Simulation summary

Crystal & Symmetry & Case & Method & Remark & Result \\
\hline
SrCo4O8 & R-3m & neutral Co vacancy (site 2 of 2), 26-atom cell, from the pure elements & BEEF-vdW & doubtful: it includes the strain energy of another functional's geometry & defect formation energy 4.53 eV \\
Cd3ZnSe4 & Pmm2 & - & LDA & - & calculated widest gap near the Fermi level 0.370 eV; calculated gap between filled and empty levels 0.370 eV \\